Compound, Symmetry, Functional, Remark, ΔHf [eV/atom], experiment
Cu2ZrBi2, P-3m1, PBEsol, -, -0.09, -
Nb₂RhGa, Pmmm, PBEsol, -, -0.42, -
Nb₅C₆, P6₃/mcm, PBE, doubtful: it includes the strain energy of another functional's geometry, -0.12, -
PdAg₂Cu₃Sn₂, Pm, PET-OMAD-S (machine-learned potential), -, -0.09, -
ordered Mg₀.₇₅Hg₀.₂₅, P6₃/mmc, PET-MAD-S 1.6 (machine-learned potential), -, -0.15, "Mg3Hg (phase not stated): formation enthalpy -84.5 kJ/mol, or -0.219 eV/atom (298 K, Knudsen effusion mass spectrometry)"
GaAlN2, P3m1, optB88-vdW, -, -1.13, -
ordered Sc₀.₇₅In₀.₂₅N, Pm3̄m, r2SCAN, -, -1.61, -
ReRu, P3m1, PET-OMat-S (machine-learned potential), -, -0.06, -